Simulation summary

tetragonal Ca₂ClFeO₃ [P4/nmm], two-dimensional structure, 2-layer stack | r2SCAN+rVV10 | density of states within about 0.2 eV of the Fermi energy 0.107 states/eV per atom | degree of spin polarisation around E_F -39.87 % | largest on-site spin moment 3.897 μ_B
orthorhombic B₂NbTi(0 1 0) slab [Amm2], 4.9 Å thick layer | LDA | work function Φ 3.8 eV
Hf2ZrScSi2Ge2 [Pm] | PBEsol | atomic volume 18 A^3/atom
monoclinic AsGa₈P₆Sb [Cm] | MACE-MPA-0 (machine-learned potential) | atomic volume 22 A^3/atom
tetragonal HfN₂Ti(1 1 0) slab [P4/mmm], 8.7 Å thick layer | r2SCAN+rVV10 | density of states within about 0.2 eV of the Fermi energy 0.436 states/eV per atom
tetragonal SiSn₃ [P4̄m2] | PBEsol | K_0 50 GPa
trigonal Mo₃Se₂Te₆W [P3m1], As replacing Te (site 4 of 6), 1-in-18 replacement | rev-vdW-DF2 | lattice constant a 3.474 angstrom | cell length c 27.27 angstrom | mean dopant–neighbour distance over the 3 closest atoms 2.542 angstrom | relative change in volume per atom -1.302 %
orthorhombic HfO₈Ti₃ [Immm], vanadium replacing Ti (site 1 of 2), 1-in-9 replacement | PBE (remark: doubtful: the run may have ended in a false, metastable or unconverged electronic or spin state) | calculated largest gap near E_F 1.033 eV | calculated HOMO-LUMO energy gap ΔE_HL 0.000 eV